DFT results

## YHf3N4 (P63/mmc)
DFT-r2SCAN results
E_surf for the lowest-energy termination of the most easily formed face in the N-rich limit: 1.75 J/m^2
N-rich-limit work function ϕ of the energetically favoured termination of the easiest-to-form face: 5.75 eV

## GaHf3N2 (P63/mmc)
DFT-r2SCAN results
E_surf for the lowest-energy termination of the most easily formed face in the N-rich limit: 1.73 J/m^2
N-rich-limit work function ϕ of the energetically favoured termination of the easiest-to-form face: 3.32 eV

## ScTi₂N₂ (Immm, no. 71)
DFT-r2SCAN results
E_surf for the lowest-energy termination of the most easily formed face in the N-rich limit: 1.60 J/m^2
N-rich-limit work function ϕ of the energetically favoured termination of the easiest-to-form face: 3.05 eV

## ordered Hf₀.₂₅Ti₀.₇₅N (Cmmm, no. 65), rich: N
DFT (LDA) results
E_surf for the lowest-energy termination of the most easily formed face in the N-rich limit: 1.57 J/m^2
N-rich-limit work function ϕ of the energetically favoured termination of the easiest-to-form face: 2.85 eV

## ordered Hf₀.₂Zr₀.₈N (I4/m, no. 87)
DFT-r2SCAN results
E_surf for the lowest-energy termination of the most easily formed face in the N-rich limit: 1.56 J/m^2

## Zr₃SiN (Cmcm, no. 63)
DFT-r2SCAN results
E_surf for the lowest-energy termination of the most easily formed face in the N-rich limit: 1.72 J/m^2
N-rich-limit work function ϕ of the energetically favoured termination of the easiest-to-form face: 3.76 eV

## Hf₃Zn₃N (Fd3̄m, no. 227)
DFT-r2SCAN results
E_surf for the lowest-energy termination of the most easily formed face in the N-rich limit: 1.67 J/m^2

## CaLaN (P4/nmm, no. 129)
DFT-r2SCAN results
E_surf for the lowest-energy termination of the most easily formed face in the N-rich limit: 0.41 J/m^2
N-rich-limit work function ϕ of the energetically favoured termination of the easiest-to-form face: 2.78 eV